First-principles data

polar orthorhombic (Pca21) HfO2 with Al on 6.25% of the cation sites, Ti on 3.12% of the cation sites and compensating vacancies on 1.56% of the O sites, stress-free, one quasi-random Hf29Al2TiO63 cell, single domain, axis 1 the long one and 3 along the polarization as counted from fluorite; DFT-LDA (remark: not checked against measurements); thin-film piezoelectric coefficient d33,f along c, substrate-clamped -3.73 pm/V
Hf₀.₅Zr₀.₅O₂ in the antipolar Pbca structure with a cation-site Ti doping level of 6.25%, clamped to the polar phase's (001) plane at -3% biaxial strain, in its own lowest orientation, one quasi-random Hf15Zr15Ti2O64 cell; DFT (PBEsol) (remark: not checked against measurements); ΔE relative to the polar Pca2_1 film -81.5 meV per formula unit
amorphous In-Ga-Zn oxide (In:Ga:Zn = 1:4:1), O atom (bonded to 1 In and 2 Ga; 2.42 Å from the defect) at interstitial H (charge +1; as a hydroxyl; nearest metals In at 2.5 Å, In at 2.7 Å, Ga at 3.0 Å, In at 3.2 Å and In at 3.3 Å); r2SCAN meta-GGA (remark: such values missed their lab check; a learned potential made the glass); ¹⁷O quadrupole coupling C_Q (eQV_zz/h) 4.36 MHz; EFG asymmetry parameter η 0.14
monoclinic hafnium dioxide, phosphorus-for-oxygen substitution, on the O site with 4 Hf neighbours at a mean 2.20 Å, net spin 0 μB at charge +3 and 1 μB at charge +2, in a metastable form at charge +2; HISS (remark: it has rearranged away from the named sites; one charge is never the lowest (negative U); this method missed its lab check); (+3/+2) thermodynamic transition level above the valence band edge 5.17 eV; (+3/+2) thermodynamic transition level below the conduction band edge 1.41 eV
near-interfacial Si DB (three back bonds to C) with added H in a stack of SiO₂ on (112̄0)-face 4H-SiC, 0.8 Å into the 4H-SiC from interface 1; HSE06 hybrid DFT (remark: one site in one model; shallow levels aren't counted; a lower structure may be missing); stable charge state q for all Fermi levels in the 4H-SiC gap 0.00 e
gas-phase reaction AlMe2(hmds) → AlMe2 + hmds, hmds: bis(trimethylsilyl)amido; a collision-limit estimate on r²SCAN-D4//PBE0-D3(BJ) (remark: not checked against measurements); log10(k∞,max/s⁻¹) at 200 °C -28.5; log10(k∞,max/s⁻¹) at 300 °C -19.9; log10(k∞,max/s⁻¹) at 400 °C -14.0
anatase TiO2 with 1 Zn for Ti and 1 W for Ti in 8 formula units, lowest arrangement found, stress-free, space group P-42m; DFT (PBEsol) (remark: not checked against measurements); lowest Γ-point optical phonon frequency (24-atom cell, no LO-TO splitting) 62 cm⁻¹; highest optical phonon frequency at q = 0 (24-atom cell, no non-analytical correction) 842 cm⁻¹
the gas-phase dissociative electron attachment e⁻ + PHF2 → PF2 + H⁻; ωB97M-V//ωB97X-D3(BJ) (remark: not checked against measurements); thermochemical threshold at 0 K 2.39 eV